First-principles data

Within PBE, a Cu-on-Ni substitution in Co3 Ni1 Si8 (space group I4/mmm) (1 out of 4) is found to have an electronic DOS in a window of about ±0.4 eV centered on the Fermi energy of 0.251 states/eV per atom. MnFe3 (space group Cmmm) was studied in PET-OMat-S (machine-learned potential), where its volume equals 11 Å^3/atom.